Calculated properties

Sn2HfSiO8 in Cmmm / PET-MAD-S 1.6+D3(BJ) (machine-learned potential) / K0 233 GPa
GaAl5P5As in Cm, -1% biaxial strain in the (001) plane / WC / calculated band-gap energy 1.23 eV
orthorhombic LaLuO3 / r2SCAN meta-GGA (remark: without LO-TO splitting) / highest optical phonon frequency at Γ 634 1/cm
Pb2SnS2Te in P-3m1 / CAM-B3LYP / calculated band-gap energy 2.81 eV
monoclinic PdSi4TiZr2 in Pm / DFT-LDA / electronic density of states near the Fermi level (within about 0.2 eV) 0.568 states/eV per atom
tetragonal Ca4GeS5 in I4 / PET-MAD-S 1.6 (machine-learned potential) / formation energy from the elements -2.02 eV per atom
trigonal Ga2InLuN4 in P3m1 / WC / formation energy from the elements -0.76 eV per atom
cubic NbPt3 in Pm-3m / DFT (PBEsol) / c44 98.12 GPa / ν_VRH 0.355 / longitudinal wave speed cL in a polycrystal 4.671 km s⁻¹ / vt (polycrystal) 2.216 km s⁻¹ / Debye temperature (elastic) 298.2 K